Within HSE12s, SnGe4Si in No. 44 is found to have a calculated bandgap energy of 0.60 eV.
Ti3Mn2Fe in P4/mmm was studied in PBEsol+SOC, where its magnetic moment equals 0.17 Bohr magnetons per atom.
Within SevenNet-0 (machine-learned potential), ZrIrCu in Cmcm is found to have a G_VRH of 33.35 GPa, a Hill Young's modulus EH of 93.12 GPa, a ν_VRH of 0.396, a longitudinal sound velocity vl (polycrystalline) of 4.093 km s⁻¹, a transverse sound velocity vt of the polycrystalline aggregate of 1.699 km s⁻¹ and a θD^el of 224.2 K.
Zn3FeZr2 in No. 166 was studied in MACE-MPA-0 (machine-learned potential), where its elastic constant C44 equals 63.99 GPa, its highest zone-center phonon frequency of the computed cell equals 265.1 cm^-1, its ν_VRH equals 0.301, its longitudinal sound velocity vl (polycrystalline) equals 4.828 km s⁻¹, its transverse sound velocity vt of the polycrystalline aggregate equals 2.576 km s⁻¹ and its θD^el equals 339.4 K.
Within DFT (LDA), GaSnTlF6 in No. 143 (remark: doubtful: it includes the strain energy of another functional's geometry) is found to have a formation energy of -2.45 eV/atom.
NbSc2KO6 in No. 12 was studied in DFT-PBEsol (remark: without LO-TO splitting), where its ω_max(Γ) equals 791 cm^-1.
Mo2NbSi2 in P4/mbm was studied in hybrid DFT (HSE06), where its DOS near EF (about ±0.2 eV) equals 0.527 states/eV per atom.
AlB3P4 in No. 8 (biaxial ε∥ = +1.6%, (010) plane) was studied in GFN1-xTB (tight binding), where its calculated Eg^dir equals 0.318 eV.
Within PBEsol+SOC, MnPtO4 in I41md (remark: not the ground state) is found to have a DOS near EF (about ±0.4 eV) of 0.372 states/eV per atom, a largest atomic spin magnetic moment of 2.594 μ_B and a largest orbital moment magnitude on any atom of 0.017 μ_B.
Within rev-vdW-DF2, PbPtSe in No. 29 is found to have an average volume per atom of 23.1 Å^3/atom.
PdGeTe in No. 31 was studied in hybrid DFT (HSE06), where its formation energy equals -0.38 eV/atom.
AuLa2 in No. 225 was studied in SevenNet-0 (machine-learned potential) (remark: without LO-TO splitting), where its ω_max(Γ) equals 87 cm^-1.
Within PET-MAD-S 1.6 (machine-learned potential), In2YSi2 in I4/mmm is found to have an average volume per atom of 22.4 Å^3/atom.
GaIr2Sc in No. 225 was studied in DFT (LDA) (remark: without LO-TO splitting), where its ω_max(Γ) equals 298 cm^-1.
Ta4Ba5O15 in No. 164 was studied in PET-OMat-S (machine-learned potential) (remark: without LO-TO splitting), where its ω_max(Γ) equals 831 cm^-1.
Within r2SCAN+rVV10, BiScLu2O6 in No. 146 is found to have a formation energy of -3.21 eV/atom.